formula & symmetry & system & method & result \\
\hline
tetragonal Cs2Ca2PAs & P4mm & - & DFT (PBEsol) & static dielectric constant κ 13 \\
tetragonal NaLi2AgI4 & I-42m & - & PET-MAD-S 1.6+D3(BJ) (machine-learned potential) & Hill-averaged shear modulus GH 1.83 GPa; polycrystalline Young's modulus (Hill) 5.32 GPa; second-order elastic constant C11 18.43 GPa; second-order elastic constant C12 16.55 GPa; second-order elastic constant C13 17.19 GPa; second-order elastic constant C33 22.03 GPa \\
Hf2NiCu3Al2 & P3m1 & - & r2SCAN meta-GGA & lattice constant a 4.153 angstrom; c-axis lattice parameter 7.906 angstrom; D_calc 9.284 g/cm³; average nearest-neighbor distance 2.518 angstrom; shortest nearest-neighbor distance 2.465 angstrom \\
orthorhombic ScPoBr & Pmmn & nanosheet, 1 layer & vdW-DF-cx & electron affinity (EA) 4.5 eV \\